DFT-PBEsol predicts that ordered Cd0.5Mg0.5S [Pmn21, orthorhombic] (-1.2% uniaxial strain parallel to [001]) has a frequency of the lowest Γ-point optical mode (negative values denote imaginary frequencies) of 50.37 cm⁻¹, a mean clamped-ion dielectric constant of 5.058 and a polarization-averaged long-wavelength refractive index of 2.249.